First-principles data

formula	space group	theory	remark	heat of formation [eV per atom]
SbGa3P4	P3m1	PBEsol+D3(BJ)	-	-0.06
Pt5CoAl4	P4/mmm	vdW-DF-C09	doubtful: it includes the strain energy of another functional's geometry	-0.74